DFT results

| Crystal | Case | Theory | Remark | ¹¹⁵In quadrupolar coupling constant C_Q [MHz] |
|---|---|---|---|---|
| melt-quenched amorphous InGaZnO4 (quench rate 270 K/ps) | In atom (bonded to 6 O; 3.56 Å from the defect) at interstitial H (charge -1; as H on metal; nearest metals Zn at 1.7 Å, In at 1.8 Å, Zn at 2.9 Å, Ga at 3.2 Å and In at 3.4 Å) | LAK on r2SCAN geometries | such values missed their lab check, which had only other elements; a learned potential made the glass; usually not the lowest form at this charge; includes a lasting rearrangement of the glass; the sign means little, as η is near 1 | -178 |